Calculations on electron-impact cracking of Mn(CO)<sub>2</sub> gas to Mn(CO)⁺ + CO + 2e⁻ with CCSD(T)//ωB97X-D3(BJ) (remark: not checked against measurements; a large triples correction; spin-contaminated) yield a reaction threshold energy from thermochemistry at 0 K of 7.12 eV.
With B2GP-PLYP-D3(BJ)//ωB97X-D3(BJ), we obtain for the gas-phase dissociative electron attachment e⁻ + YHEt2 → YHEt + C2H5⁻ (remark: not checked against measurements) a reaction threshold energy from thermochemistry at 0 K of 3.12 eV.
With B2GP-PLYP-D3(BJ)//ωB97X-D3(BJ), we obtain for the gas-phase dissociative electron attachment e⁻ + Ru(CO)4(PMe3) → Ru(CO)4⁻ + PMe3 (remark: not checked against measurements) a reaction threshold energy from thermochemistry at 0 K of 0.24 eV.
Calculations on the gas-phase dissociative electron attachment e⁻ + THF → C4H7O (SMILES [CH]1CCCO1) + H⁻ (parent molecule: tetrahydrofuran) with CCSD(T)//ωB97X-D3(BJ) (remark: not checked against measurements) yield a reaction threshold energy from thermochemistry at 0 K of 3.23 eV.
With r2SCAN-D4//ωB97X-D3(BJ), we obtain for Te⁻ production from gas-phase TeI by electron attachment with I atom loss (remark: not checked against measurements) a reaction threshold energy from thermochemistry at 0 K of -0.04 eV.
Calculations on the gas-phase ion-pair formation e⁻ + FeI2(CO) → FeI2⁻ + CO⁺ + e⁻ with r2SCAN-D4//ωB97X-D3(BJ) (remark: not checked against measurements) yield a reaction threshold energy from thermochemistry at 0 K of 12.36 eV.
Calculations on CrO<sub>2</sub>⁺ formation from gas-phase CrO<sub>3</sub> (e⁻ + CrO<sub>3</sub> → CrO<sub>2</sub>⁺ + O + 2e⁻) with CCSD(T)//ωB97X-D3(BJ) (remark: not checked against measurements; some of this molecule's thresholds have a large triples correction) yield a reaction threshold energy from thermochemistry at 0 K of 14.26 eV.
Calculations on the gas-phase dissociative ionization e⁻ + GaMe(OiPr) → GaMe⁺ + OiPr + 2 e⁻ with B2GP-PLYP-D3(BJ)//ωB97X-D3(BJ) (remark: not checked against measurements) yield a reaction threshold energy from thermochemistry at 0 K of 10.22 eV.
Calculations on the gas-phase dissociative electron attachment e⁻ + FeCp(NH2) → FeCp + NH2⁻ with B2GP-PLYP-D3(BJ)//ωB97X-D3(BJ) (remark: not checked against measurements; a ground state's spin is unsure) yield a reaction threshold energy from thermochemistry at 0 K of 2.95 eV.
Calculations on the gas-phase dissociative electron attachment e⁻ + AsH2(NEtMe) → AsH2 + NEtMe⁻ with CCSD(T)//ωB97X-D3(BJ) (remark: not checked against measurements) yield a reaction threshold energy from thermochemistry at 0 K of 1.64 eV.
With r2SCAN-D4//ωB97X-D3(BJ), we obtain for the gas-phase dissociative ionization e⁻ + TeF4 → TeF3 + F⁺ + 2 e⁻ (remark: not checked against measurements) a reaction threshold energy from thermochemistry at 0 K of 21.90 eV.
With B2GP-PLYP-D3(BJ)//ωB97X-D3(BJ), we obtain for BHF⁺ formation from gas-phase BH<sub>2</sub>F (e⁻ + BH<sub>2</sub>F → BHF⁺ + H + 2e⁻) (remark: not checked against measurements) a reaction threshold energy from thermochemistry at 0 K of 12.31 eV.
Calculations on the gas-phase dissociative electron attachment e⁻ + W(CO)4(N2) → W(CO)3(N2)⁻ + CO with PBE0-D3(BJ)//ωB97X-D3(BJ) (remark: not checked against measurements) yield a reaction threshold energy from thermochemistry at 0 K of 0.12 eV.
Calculations on the gas-phase dissociative ionization e⁻ + BH2(OiPr) → BH2 + OiPr⁺ (rearranged) + 2 e⁻ with r2SCAN-D4//ωB97X-D3(BJ) (remark: not checked against measurements) yield a reaction threshold energy from thermochemistry at 0 K of 11.44 eV.
With CCSD(T)//ωB97X-D3(BJ), we obtain for the process MoI(g) + e⁻ → Mo⁺(g) + I(g) + 2e⁻ (remark: not checked against measurements; includes a large, rough spin-orbit shift) a reaction threshold energy from thermochemistry at 0 K of 9.61 eV.
With B2GP-PLYP-D3(BJ)//ωB97X-D3(BJ), we obtain for the gas-phase dissociative ionization e⁻ + GeMe2(tBu) → GeMe2 + tBu⁺ + 2 e⁻ (remark: not checked against measurements; a structure keeps a stray imaginary mode) a reaction threshold energy from thermochemistry at 0 K of 8.48 eV.